r2SCAN+rVV10 predicts that Sr₃BiN [No. 194] (for T = 600 K) has a median heat-carrier speed in the most thermally conductive direction of 2.4 km s⁻¹ and a median relaxation time τ of the heat carriers in the direction of maximum thermal conductivity of 2.1 ps. r2SCAN predicts that α-Ti₃AlC₂ (for T = 600 K) has a median phonon group velocity (heat-carrying modes, minimum-κ direction) of 2.4 km s⁻¹ and a κ-weighted median phonon lifetime for transport along the least conductive direction of 6.1 ps. r2SCAN+rVV10 gives 2H-WTe₂ [No. 194] (for T = 600 K) a median phonon group velocity (heat-carrying modes, minimum-κ direction) of 0.88 km s⁻¹ and a κ-weighted median phonon lifetime for transport along the least conductive direction of 64 ps. r2SCAN predicts that BaSrTa₂O₇ [No. 71] (for T = 300 K) has a median heat-carrier speed in the most thermally conductive direction of 2.2 km s⁻¹ and a median relaxation time τ of the heat carriers in the direction of maximum thermal conductivity of 3.6 ps. r2SCAN+rVV10 predicts that CrPSe₄ [No. 12] (for T = 300 K) has a median heat-carrier speed in the most thermally conductive direction of 1.9 km s⁻¹ and a median relaxation time τ of the heat carriers in the direction of maximum thermal conductivity of 30 ps. r2SCAN+rVV10 gives BaGa₂Se₂S₂ [No. 66] (for T = 600 K) a median heat-carrier speed in the most thermally conductive direction of 1.7 km s⁻¹ and a median relaxation time τ of the heat carriers in the direction of maximum thermal conductivity of 4.0 ps. r2SCAN gives La₂SnS₅ [No. 55] (for T = 300 K) a median phonon group velocity (heat-carrying modes, minimum-κ direction) of 1.5 km s⁻¹ and a κ-weighted median phonon lifetime for transport along the least conductive direction of 5.8 ps. r2SCAN+rVV10 gives P₂TeSe₆ [No. 146] (for T = 300 K) a median heat-carrier speed in the most thermally conductive direction of 1.2 km s⁻¹ and a median relaxation time τ of the heat carriers in the direction of maximum thermal conductivity of 9.0 ps.